[r2SCAN+rVV10] rutile TiO2, (110)-oriented film under +0.5% biaxial strain, space group Imma (remark: not checked against measurements; its symmetry isn't settled): average length of the bonds to titanium = 1.957 Å, smallest nearest-neighbor distance around Ti = 1.905 Å, effective number of neighbours coordinating titanium = 5.9, maximum titanium offset with respect to its site in the ideal structure = 0.08 Å, maximum oxygen offset with respect to its site in the ideal structure = 0.01 Å
[rev-vdW-DF2] Si-terminated C49-TiSi2(021) with one Ti atom 4.5 Å below the surface replaced by B, axes a < c < b, B relaxes off the site (remark: the real surface would probably be partly covered by its own adatoms; a host atom moved far off its site): h_B above the clean-surface top atomic plane = -2.61 Å, shift of B from its lattice site = 1.91 Å, r(B–nearest Si) = 2.08 Å, r(B–nearest Ti) = 2.49 Å, QTAIM charge of B = -1.03 e, Δr_max (host atoms) = 1.27 Å
[r2SCAN] amorphous InGaZnO4, O atom (bonded to 1 In and 2 Ga; 2.97 Å from the defect) at an O vacancy (charge +2; the missing O was bonded to 1 In, 1 Ga and 1 Zn; nearest metals Ga at 2.1 Å, Zn at 2.1 Å, In at 2.5 Å, Ga at 3.0 Å and Zn at 3.4 Å) (remark: not checked against measurements; a learned potential made the glass; without the cell's charged background, about 0.2 eV higher per unit of positive charge; with the core hole its sign may differ): initial-state O 1s core-level binding energy shift relative to the O average in the defect-free film = -0.14 eV, initial-state O 1s core-level shift (CLS) from the same atom's binding energy in the pristine structure = 0.42 eV
[PBEsol] hcp ruthenium [P63/mmc], diffusion of the Ni_Ru-Vac_Ru complex, path: the lowest for long-range travel (remark: a rival form or path lies close; this method missed its lab check): diffusion barrier at -1.5% volume change under isotropic (hydrostatic) strain = 2.171 eV, diffusion barrier at +1.5% volume change under isotropic (hydrostatic) strain = 2.062 eV, migration energy at -2% biaxial strain in the (001) plane = 2.156 eV, migration energy at +2% biaxial strain in the (001) plane = 1.994 eV, activation energy for migration in the most favorable orientation, uniaxially stressed along [100] to -1% strain = 2.094 eV, activation energy for migration in the most favorable orientation, uniaxially stressed along [100] to +1% strain = 2.092 eV